[r²SCAN] a-Ga-Zn-O (cation ratio Ga:Zn = 1:1), Zn atom (bonded to 4 O at 1.96 to 2.03 Å), undefected host, quenched structure no. 3 (remark: such values missed their lab check; a learned potential made the glass): C_Q (e²qQ/h) of ⁶⁷Zn = -13.2 MHz, η_Q = 0.88
[HSE06] 4H-SiC in P63mc, B on C's site next to vanadium (V, which isn't a vacancy) on Si's site, 4H polytype, charge -1, spin 1/2, on the quasi-cubic site of C and the quasi-cubic site of Si, about Cs symmetry, nucleus: B with 3 Si at 1.92 to 1.93 Å and 1 V at 2.00 Å, part of the defect, 2.0 Å from the atom with the most spin (remark: a mean over unlike nuclei or directions; sensitive to the k-mesh; in a test radical the isotropic part was over 25% off the all-electron value): smallest-magnitude ¹¹B A-tensor principal component = -22.4 MHz, middle ¹¹B hyperfine tensor eigenvalue (ordered by magnitude) = -25.0 MHz, largest-magnitude principal value of the ¹¹B hyperfine tensor = -26.9 MHz, core-polarization contribution to the ¹¹B isotropic hyperfine coupling constant = 4.47 MHz
[r²SCAN] amorphous In-Ga-Zn-O (In:Ga:Zn = 1:2:1), O atom (bonded to 2 In, 1 Ga and 1 Zn; to 2 In and 1 Ga without the defect; 3.59 Å from the defect) at an O vacancy holding two H (charge +2; as one H on metal and a hydroxyl; the missing O was bonded to 2 Ga and 1 Zn; nearest metals Ga at 1.7 Å, Zn at 2.1 Å, Ga at 2.9 Å, Ga at 3.1 Å and Zn at 3.3 Å) (remark: not checked against measurements; a learned potential made the glass; includes a lasting rearrangement of the glass; without the cell's charged background, about 0.2 eV higher per unit of positive charge; with the core hole its sign may differ): O 1s XPS binding energy shift (initial-state approximation) referenced to the mean of all O sites in the defect-free film = 0.24 eV, change in the atom's initial-state O 1s binding energy on introducing the defect = 0.62 eV
[r²SCAN] amorphous In-Zn oxide (In:Zn = 1:2), O atom (bonded to 2 In and 2 Zn; 3.05 Å from the defect) at an O vacancy holding one H (charge -1; as H on metal; the missing O was bonded to 2 In and 2 Zn; nearest metals In at 1.9 Å, Zn at 2.1 Å, Zn at 2.1 Å, In at 2.2 Å and Zn at 3.5 Å) (remark: such values missed their lab check; a learned potential made the glass; it may ionize in a larger cell; metals trap two of the electrons, and in HSE06 such forms are almost never as stable as charge +1): C_Q (e²qQ/h) of ¹⁷O = -2.03 MHz, η_Q = 0.67
[RPBE//rev-vdW-DF2] atomic I adsorbed on Ru(0001) precovered with 0.6 cymene per nm², 1.59 nm² cell, cymene: p-cymene (remark: the same calculation in rev-vdW-DF2 missed its lab check on clean surfaces): E_ad (negative = bound) = -2.87 eV
[HSE06] diamond cubic Si in Fd-3m, Zn on Si's site next to interstitial Cr, charge -1, spin 5/2, about C3v symmetry, nucleus: Si with 4 Si at 2.32 to 2.41 Å and 1 Cr at 2.51 Å, 2.51 Å from the atom with the most spin, mean of 3 alike (remark: the isotropic part lacks core polarization): isotropic part of the ²⁹Si hyperfine tensor = 9.87 MHz, axial component b of the ²⁹Si hyperfine tensor (A∥ = a + 2b) = 0.65 MHz
[r2SCAN+rVV10] β-Si₃N₄(0001) (NH₂: 6.0 nm⁻², NH: 6.0 nm⁻²), band of the Si-N stretch of NH2 bonded to Si (one mode per cell) at the reacting site after the step N-H* + N-HfCl3* → (N)2HfCl2* + HCl (earlier: HfCl4 binds at N-H and loses Cl as HCl), cell area 1.5 nm² (remark: the product may have lower forms): mean bond distance of the stretching bonds = 1.699 Å, Cartesian IFC between the bonded atoms in the bond direction = 23.8 eV/Å², relative contribution of the named vibration to the band = 76 %
[r2SCAN on r2SCAN+rVV10 geometries] amorphous phase of InGaZnO₄, reaction Ga-O + NH3 → Ga-NH2 + H-O of one molecule with one Ga-O bond, search over bonds of this kind, lowest result (remark: the same calculation in r2SCAN+rVV10 missed its lab check on reaction energies; a learned potential made the glass; the search is unsure in glasses with a metal; the attacked bond doesn't fully break; includes a lasting rearrangement of the glass): energy of the product minus that of the free molecule plus the empty glass = 0.12 eV
[HSE06 on r2SCAN geometries] a-Ga-Zn-O (cation ratio Ga:Zn = 2:1), O atom (bonded to 1 Ga and 2 Zn at 1.78 to 1.98 Å), undefected host, quenched structure no. 7 (remark: such values missed their lab check; a learned potential made the glass): C_Q (e²qQ/h) of ¹⁷O = 5.35 MHz
[r2SCAN+rVV10] α-cristobalite SiO₂(101) with 4.9 single Si-OH groups per nm², reaction O-Fe(C5H5)* + NH3 → O-Fe(NH2)* + CpH (co-reactant's ligand exchange; following O-H* + FeCp2 → O-Fe(C5H5)* + CpH; the grafted Fe is bonded to one O and one OH of the surface), 1.63 nm² surface cell: ΔZPE‡ (transition state minus adsorbed state) = -0.16 eV, zero-point energy correction to the transition-state energy relative to the separated reactants = -0.05 eV, ΔZPE_ads before reaction = 0.11 eV, ZPE contribution to the overall reaction energy, with reactants and products both at infinite separation = 0.01 eV
[r²SCAN] amorphous In-Ga-Zn-O (In:Ga:Zn = 10:1:1), In atom (bonded to 5 O at 2.11 to 2.18 Å), undefected host, quenched structure no. 7 (remark: such values missed their lab check, which had only other elements; a learned potential made the glass): ¹¹⁵In NMR quadrupolar coupling parameter C_Q = 207 MHz, η_Q = 0.77
[HISS] alpha-quartz GeO2 in P3121, vacancy of O, net spin 1 μB at charge +1 and 0 μB at charge 0, in a metastable form at charge +1 (remark: one charge is never the lowest (negative U); such barriers missed their lab check, and real ones can be far lower): classical electron-capture energy barrier from the crossing of the configuration-coordinate curves, initial charge +1 = 1.14 eV, Marcus barrier height for electron trapping at the defect with charge +1 = 1.65 eV, classical barrier to hole trapping by the defect in charge state 0, from configuration-coordinate curves = 0.04 eV, nonradiative hole capture barrier in the Marcus approximation, charge state 0 before capture = 0.00 eV